Calculated properties

Sc3Pd2Ni (P4/mmm), -3% uniaxial strain along [110], other dimensions held by r2SCAN+SOC (remark: doubtful) -> strain energy 8.630 meV/atom